First-principles data

According to scalar-relativistic PBE0, a single gas-phase pair of neutral Sr and Te atoms (lowest potential curve found, separated-atom asymptote set to zero) (remark: not checked against measurements) has a potential energy of interaction with the atoms 0.3 Å apart of 11497.7 eV, a potential energy of interaction with the atoms 0.35 Å apart of 7885.2 eV, a potential energy of interaction with the atoms 0.4 Å apart of 5435.8 eV, a potential energy of interaction with the atoms 0.45 Å apart of 3866.0 eV, a potential energy of interaction with the atoms 0.5 Å apart of 2852.2 eV and a potential energy of interaction with the atoms 0.6 Å apart of 1659.8 eV. At the rev-vdW-DF2//r2SCAN+rVV10 level, the reaction B(CH3)3(g) → B(CH3)2* + CH3* (dissociative adsorption) at the two atoms of one dimer (bare Ge and bare Ge) on otherwise H-covered Ge(001)-2×1 (2.56 nm² cell) (remark: r2SCAN+rVV10 missed its lab check on barriers) shows a surface reaction barrier from the adsorbed reactant, E_act of 0.51 eV, a TS energy vs. separated reactants of 0.14 eV, an E_a,rev of 1.16 eV and an overall energy barrier (largest rise from any state to a later one) of 0.51 eV.